DFT results

GW (G0W0 from r2SCAN) gives rhombohedral magnesium zinc selenide Mg₄ZnSe₅ (R3m) a calculated smallest valence-to-conduction band separation at the same k-point of 3.64 eV, a Z_VBM of 0.78, a QP weight at the CBM of 0.81, a calculated E_g (with SOC) of 3.52 eV and a calculated minimum direct band gap with spin-orbit coupling of 3.52 eV.